Computed values

[B2GP-PLYP-D3(BJ)//ωB97X-D3(BJ)] loss of NH2 from NiI(NH2) to give NiI in the gas phase (remark: not checked against measurements): bond strength (BDE, 0 K) = 2.33 eV